Calculated properties

Task: estimate the DFT (r2SCAN) result for La31 V1 [No. 123].
Answer: net magnetic moment 0.00 μB per atom

Task: estimate the DFT (r2SCAN) result for Ag5 In1 Na1 [No. 119].
Answer: net magnetic moment 0.00 μB per atom

Task: estimate the DFT (r2SCAN) result for Ag3Sn4Se8 [C2/m].
Answer: net magnetic moment 0.00 μB per atom

Task: estimate the r2SCAN+rVV10 result for Ga1 O1 Zr3 [No. 63].
Answer: net magnetic moment 0.00 μB per atom

Task: estimate the DFT (r2SCAN) result for Cu1 Gd1 Si2 [No. 63].
Answer: net magnetic moment 0.00 μB per atom

Task: estimate the r2SCANh result for Hg1 Te2 Tl2 [No. 55].
Answer: net magnetic moment 0.00 μB per atom

Task: estimate the OFR2 result for V3 Zn1 [No. 223].
Answer: net magnetic moment 0.00 μB per atom

Q: What does r2SCANh give for Ag40Sb7BS32 [Cm]?
A: The net magnetic moment is 0.00 μB per atom.

Task: estimate the DFT (r2SCAN) result for Ag3 Mg5 [No. 140].
Answer: net magnetic moment 0.00 μB per atom

Task: estimate the r2SCAN+U result for Mg8Mn3O11 [R-3m].
Answer: net magnetic moment 0.00 μB per atom

Q: What does hybrid DFT (HSE06) give for SrTeO4 [Pbcn]?
A: The net magnetic moment is 0.00 μB per atom.

Task: estimate the r2SCAN+rVV10 result for cubic BAs [No. 216].
Answer: net magnetic moment 0.00 μB per atom

Q: What does DFT (r2SCAN) give for PrPdAl [P-62m] (remark: 4f moments left out)?
A: The net magnetic moment is 0.00 μB per atom.

Task: estimate the r2SCANh result for ZrTi7O16 [Immm].
Answer: net magnetic moment 0.00 μB per atom

Task: estimate the hybrid DFT (HSE06) result for Nd2 O12 W3 [No. 15] (remark: 4f moments left out).
Answer: net magnetic moment 0.00 μB per atom

Q: What does r2SCAN+rVV10 give for Pr3GeCl3 [I4132] (remark: 4f moments left out)?
A: The net magnetic moment is 0.00 μB per atom.